First-principles data

With r²SCAN, we obtain for Pb2PtO6 [No. 58] a density of 9.39 g/cm³, an energy above competing phases of 18 meV/atom and a cohesive energy of 4.02 eV/atom.
Calculations on SnO [No. 29] with r²SCAN+rVV10 yield a density of 5.88 g/cm³, an energy above competing phases of 59 meV/atom and a cohesive energy of 4.56 eV/atom. As measured, SnO (P4/nmm) has a cohesive energy of 837.1 kJ/mol (atomisation enthalpy at 298 K). As measured, SnO (tP4, P4/nmm) has a density of 6.45 g/cm³.
Calculations on Bi4Te3 [No. 166] with r²SCAN+rVV10 yield a density of 8.24 g/cm³, an energy above competing phases of 9 meV/atom, a cohesive energy of 2.72 eV/atom and a states at Fermi level of 0.04 per eV per atom. Experiment gives Bi4Te3 (pilsenite, R-3m) a density of 8.45 g/cm³.
With r²SCAN, we obtain for LiHoRh2 [Fm-3m] a density of 9.88 g/cm³, an energy above competing phases of 60 meV/atom and a states at Fermi level of 0.36 per eV per atom.
Calculations on Cs8NaAu6 [No. 148] with r²SCAN yield a density of 5.60 g/cm³, an energy above competing phases of 44 meV/atom, a cohesive energy of 2.07 eV/atom and a states at Fermi level of 0.47 per eV per atom.
With r²SCAN, we obtain for TmMnGe [No. 62] a density of 8.57 g/cm³, an energy above competing phases of -17 meV/atom and a states at Fermi level of 0.56 per eV per atom.
Calculations on MgFeSi2O6 [C2/c] with r²SCAN+U yield a density of 3.47 g/cm³ and an energy above competing phases of 32 meV/atom.
Calculations on pyrite-type CdS2 [Pa-3] with r²SCAN+rVV10 yield a density of 4.66 g/cm³, an energy above competing phases of 20 meV/atom and a cohesive energy of 3.00 eV/atom.
Calculations on ordered Hf0.5Zr0.5TiP [No. 26] with r²SCAN yield a density of 7.27 g/cm³, an energy above competing phases of 1 meV/atom, a cohesive energy of 5.95 eV/atom and a states at Fermi level of 0.73 per eV per atom.
Calculations on clinopyroxene LiFeSi2O6 [No. 15] with r²SCAN+U yield a density of 3.41 g/cm³ and an energy above competing phases of -4 meV/atom.
With r²SCAN, we obtain for LaPd5 [No. 65] a density of 10.69 g/cm³, an energy above competing phases of 59 meV/atom, a cohesive energy of 4.60 eV/atom and a states at Fermi level of 0.38 per eV per atom.
Calculations on SrZnCr(PO4)2 [P-1] with r²SCAN+U yield a density of 4.22 g/cm³ and an energy above competing phases of 37 meV/atom.
With r²SCAN, we obtain for Nb7Rh [No. 166] a density of 9.00 g/cm³, an energy above competing phases of 13 meV/atom, a cohesive energy of 6.44 eV/atom and a states at Fermi level of 0.74 per eV per atom.
With r²SCAN+rVV10, we obtain for SbAs3Te6 [No. 8] a density of 6.05 g/cm³, an energy above competing phases of 12 meV/atom and a cohesive energy of 2.71 eV/atom.
With r²SCAN, we obtain for La5Pd2Al3 [Cmcm] a density of 6.04 g/cm³, an energy above competing phases of 28 meV/atom, a cohesive energy of 4.45 eV/atom and a states at Fermi level of 0.75 per eV per atom.
Calculations on FeCo4Ga [No. 12] with r²SCAN yield a density of 8.71 g/cm³, an energy above competing phases of 53 meV/atom, a cohesive energy of 4.50 eV/atom and a states at Fermi level of 0.68 per eV per atom.
With r²SCAN, we obtain for YGa3N4 [No. 8] a density of 5.64 g/cm³, an energy above competing phases of 219 meV/atom and a cohesive energy of 4.71 eV/atom.
With r²SCAN, we obtain for TbFe6Sn6 [No. 63] a density of 8.80 g/cm³, an energy above competing phases of 70 meV/atom and a states at Fermi level of 0.36 per eV per atom.
Calculations on HfAs [Cmcm] with rev-vdW-DF2 yield a density of 10.95 g/cm³, an energy above competing phases of 62 meV/atom and a states at Fermi level of 0.54 per eV per atom.
With r²SCAN+rVV10, we obtain for ordered Mg0.75Cd0.25Se [No. 31] a density of 3.91 g/cm³, an energy above competing phases of 15 meV/atom and a cohesive energy of 3.47 eV/atom.
Calculations on Sr3Ni4As4 [No. 71] with r²SCAN yield a density of 6.22 g/cm³, an energy above competing phases of 42 meV/atom, a cohesive energy of 4.00 eV/atom and a states at Fermi level of 0.61 per eV per atom.
Calculations on CuPt-ordered Ga0.5Al0.5As with r²SCAN yield a density of 4.49 g/cm³, an energy above competing phases of 3 meV/atom and a cohesive energy of 3.57 eV/atom.
Calculations on Sc4SiTe3 [P2/c] with r²SCAN yield a density of 5.02 g/cm³, an energy above competing phases of 5 meV/atom, a cohesive energy of 4.69 eV/atom and a states at Fermi level of 0.46 per eV per atom.
With r²SCAN+U, we obtain for K2NaMnO4 [No. 11] a density of 2.83 g/cm³ and an energy above competing phases of -14 meV/atom.